DFT results

vacancy-ordered double perovskite Rb2TiCl6 in Fm-3m by GW (G₀W₀@PBE) -> computed Eg (direct) 4.929 eV
zinc blende cadmium oxide by PBE0 -> computed Eg (direct) 1.653 eV [observed: CdO (Fm-3m): smallest direct gap = 2.3 eV (approximate)]